First-principles data

Formula	Symmetry	Theory	Result
AgInSe2	P4_2/m	r2SCAN	elastic stiffness constant C13 3.39 GPa; elastic stiffness constant C33 41.10 GPa; elastic stiffness constant C44 0.84 GPa; νH 0.330
BaSrLuFeO6	F-43m	SCAN0	net magnetization 0.3 μB per atom